DFT results

With PBEsol on r2SCAN+rVV10 geometries, we obtain for a freestanding ZrO2 membrane with (100) faces and 6 cation layers, derived from the monoclinic P21/c polymorph (3 H2O adsorbed on each surface per 28 Å² cell) (remark: not checked against measurements) an energy relative to the bulk monoclinic (P21/c) phase and free H2O at 0 K of -141.5 meV per cation.